Simulation summary

Formula; Symmetry; System; Theory; Remark; Result
zinc blende silicon carbide; -; Pt_Si, 3C polytype, charge -1, spin 3/2, about Td symmetry, nucleus: Si with 4 C at 1.85 to 1.90 Å, 3.1 Å from the atom with the most spin, mean of 12 alike; DD-PBE0 on HSE06 geometries; -; spin density integrated over the atom's Voronoi cell 0.032 electrons
zinc-blende GaP; F-43m; Au on Ga's site, charge -1, spin 1/2, about Cs symmetry, nucleus: P with 3 Ga at 2.31 to 2.35 Å and 1 Au at 2.40 Å, 3.85 Å from the atom with the most spin, mean of 2 alike; HSE06; -; "spin density integrated over the atom's Voronoi cell 0.083 electrons; PAW-sphere s spin population of the atom 0.004 electrons; l = 1 component of the spin population in the atom's PAW sphere 0.045 electrons; d-orbital spin population in the atom's PAW sphere 0.002 electrons"
α-aluminium oxide; -; Rhᵢ, charge +2, spin 1/2, about Ci symmetry, nucleus: Rh with 6 O at 2.01 to 2.16 Å and 2 Al at 2.27 to 2.28 Å, part of the defect and with the most spin; DD-PBE0 on HSE06 geometries; -; spin density integrated over the atom's Voronoi cell 0.725 electrons
β-silicon nitride; P6₃/m; (Ti_Si + C_Si) complex, charge -3, spin 1/2, about C1 symmetry, nucleus: Si with 4 N at 1.67 to 1.76 Å, 3.03 Å from the atom with the most spin; PBEsol on HSE06 geometries; -; spin density integrated over the atom's Voronoi cell 0.007 electrons
diamond cubic Si; Fd-3m; Au on Si's site next to interstitial Fe, charge 0, spin 3/2, about Cs symmetry, nucleus: Au with 4 Si at 2.33 to 2.47 Å and 1 Fe at 2.56 Å, part of the defect, 2.56 Å from the atom with the most spin; PBEsol on HSE06 geometries; "another electronic state than HSE06's; not a gapped ground state in this method"; spin density integrated over the atom's Voronoi cell 0.046 electrons
A-lanthanum(III) oxide; -; Fe_La, charge +2, spin 7/2, about Cs symmetry, nucleus: La with 7 O at 2.33 to 2.71 Å, 5.87 Å from the atom with the most spin, mean of 2 alike; PBEsol on HSE06 geometries; not a gapped ground state in this method; spin density integrated over the atom's Voronoi cell 0.011 electrons
zinc-blende InP; F-43m; Ga on P's site, charge +3, spin 1/2, about Cs symmetry, nucleus: P with 4 In at 2.56 to 2.59 Å, 3.21 Å from the atom with the most spin, mean of 2 alike; HSE06; this charge is never the stable one; "spin density integrated over the atom's Voronoi cell 0.086 electrons; PAW-sphere s spin population of the atom 0.006 electrons; l = 1 component of the spin population in the atom's PAW sphere 0.044 electrons; d-orbital spin population in the atom's PAW sphere 0.001 electrons"
wurtzite AlN; P63mc; O on N's site next to Zr on Al's site, charge 0, spin 1, about Cs symmetry, nucleus: Al with 4 N at 1.84 to 1.90 Å, 3.26 Å from the atom with the most spin, mean of 2 alike; r²SCAN on HSE06 geometries; the ground state is unsure; spin density integrated over the atom's Voronoi cell 0.012 electrons
polar orthorhombic hafnium dioxide; Pca2₁; (Si_Hf + C_O) complex, charge -1, spin 1/2, on the O site with 4 Hf at a mean 2.18 Å, about C1 symmetry, nucleus: Si with 3 O at 1.68 to 1.74 Å and 1 C at 1.86 Å, part of the defect, 1.86 Å from the atom with the most spin; r²SCAN on HSE06 geometries; "this charge is never the stable one; the electron may be partly the host's own"; spin density integrated over the atom's Voronoi cell 0.000 electrons
zinc blende gallium(III) arsenide; F4̄3m; (Si_Ga + N_As) complex, charge 0, spin 1/2, about Cs symmetry, nucleus: Ga with 4 As at 2.44 to 2.51 Å, 4.3 Å from the atom with the most spin, mean of 2 alike; HSE06; "this charge is never the stable one; probably depends on the cell's size"; "spin density integrated over the atom's Voronoi cell 0.028 electrons; PAW-sphere s spin population of the atom 0.013 electrons; l = 1 component of the spin population in the atom's PAW sphere 0.010 electrons; d-orbital spin population in the atom's PAW sphere 0.001 electrons"
rock salt magnesia; -; (Sc_Mg + Ga_Mg) complex, charge -1, spin 1/2, about C2v symmetry, nucleus: Sc with 6 O at 2.15 to 2.32 Å, part of the defect and with the most spin; HSE06; -; "spin density integrated over the atom's Voronoi cell 0.674 electrons; PAW-sphere s spin population of the atom 0.007 electrons; l = 1 component of the spin population in the atom's PAW sphere 0.011 electrons; d-orbital spin population in the atom's PAW sphere 0.650 electrons"
cassiterite (stannic oxide); -; (Zn_Sn + F_O) complex, charge 0, spin 1/2, about Cs symmetry, nucleus: F with 2 Sn at 2.11 to 2.12 Å, part of the defect, 3.33 Å from the atom with the most spin; r²SCAN on HSE06 geometries; -; spin density integrated over the atom's Voronoi cell -0.001 electrons
ordered Hf₀.₅Zr₀.₅O₂; Pc; (Sc_Hf + C_O) complex, polar orthorhombic phase, Hf and Zr in alternate (001) planes, charge +2, spin 1/2, on the O site with 1 Hf and 2 Zr at a mean 2.11 Å, about C1 symmetry, nucleus: Hf with 7 O at 2.02 to 2.30 Å and 1 C at 2.66 Å, 2.66 Å from the atom with the most spin; DD-PBE0 on HSE06 geometries; -; spin density integrated over the atom's Voronoi cell 0.000 electrons
ZrSiO4; I41/amd; P on Si's site next to P on Si's site, charge +1, spin 1/2, about Cs symmetry, nucleus: P with 4 O at 1.53 to 1.55 Å, part of the defect, 3.02 Å from the atom with the most spin; r²SCAN on HSE06 geometries; this charge is never the stable one; spin density integrated over the atom's Voronoi cell 0.000 electrons
C; Fd-3m; Ge on C's site next to a vacancy of C, charge +1, spin 1/2, about C2h symmetry, nucleus: Ge with 6 C at 2.02 to 2.04 Å, part of the defect, 2.02 Å from the atom with the most spin; r²SCAN on HSE06 geometries; -; spin density integrated over the atom's Voronoi cell -0.013 electrons
cubic yttrium(III) oxide; Ia3̄; (Hf_Y + F_O) complex, charge -2, spin 1, on the Y site with 6 O at a mean 2.28 Å, about C1 symmetry, nucleus: Y with 6 O at 2.28 to 2.35 Å, 3.75 Å from the atom with the most spin; HSE06; -; "spin density integrated over the atom's Voronoi cell 0.166 electrons; PAW-sphere s spin population of the atom 0.010 electrons; l = 1 component of the spin population in the atom's PAW sphere 0.020 electrons; d-orbital spin population in the atom's PAW sphere 0.087 electrons; f-electron spin density integrated over the atomic PAW sphere 0.003 electrons"
hafnon (hafnium orthosilicate); -; (Y_Hf + Si_Hf) complex, charge 0, spin 1/2, about Cs symmetry, nucleus: Si with 4 O at 1.59 to 1.70 Å, 1.7 Å from the atom with the most spin; HSE06; a lower, rearranged state exists; "spin density integrated over the atom's Voronoi cell -0.007 electrons; PAW-sphere s spin population of the atom -0.004 electrons; l = 1 component of the spin population in the atom's PAW sphere -0.010 electrons; d-orbital spin population in the atom's PAW sphere 0.001 electrons"
diamond-cubic Ge; Fd-3m; Ga on Ge's site next to S on Ge's site, at the measured lattice, charge 0, spin 1/2, about C3v symmetry, nucleus: Ge with 4 Ge at 2.45 to 2.46 Å, 2.45 Å from the atom with the most spin, mean of 6 alike; DD-PBE0 on HSE06 geometries; "the cell is far too small for this state; sensitive to the k-mesh"; spin density integrated over the atom's Voronoi cell 0.014 electrons
α-quartz silicon dioxide; -; (Naᵢ + Mg_Si) complex, charge 0, spin 1/2, about C1 symmetry, nucleus: Mg with 4 O at 1.82 to 1.97 Å, part of the defect, 1.97 Å from the atom with the most spin; r²SCAN on HSE06 geometries; -; spin density integrated over the atom's Voronoi cell -0.008 electrons
wurtzite GaN; P63mc; Mn on Ga's site next to P on N's site, charge 0, spin 2, about C3v symmetry, nucleus: P with 1 Mn at 2.24 Å and 3 Ga at 2.24 Å, part of the defect, 2.24 Å from the atom with the most spin; r²SCAN on HSE06 geometries; -; spin density integrated over the atom's Voronoi cell -0.138 electrons
monoclinic zirconium oxide; -; (Y_Zr + Ta_Zr) complex, charge -1, spin 1/2, about C1 symmetry, nucleus: Zr with 7 O at 2.01 to 2.31 Å, 3.93 Å from the atom with the most spin; r²SCAN on HSE06 geometries; -; spin density integrated over the atom's Voronoi cell 0.035 electrons
β-gallia; C2/m; (Ti_Ga + Si_Ga) complex, charge +1, spin 1/2, on the Ga site with 4 O at a mean 1.84 Å and the Ga site with 6 O at a mean 2.00 Å, about Cs symmetry, nucleus: Ti with 6 O at 1.96 to 2.14 Å, part of the defect and with the most spin; PBEsol on HSE06 geometries; -; spin density integrated over the atom's Voronoi cell 0.653 electrons
antiferrodistortive strontium titanium oxide; -; Au_Ti, charge -2, spin 1/2, about C1 symmetry, nucleus: Ti with 6 O at 1.82 to 2.07 Å, 3.9 Å from the atom with the most spin; PBEsol on HSE06 geometries; "this charge is never the stable one; some of the distortion may be the host's own"; spin density integrated over the atom's Voronoi cell 0.036 electrons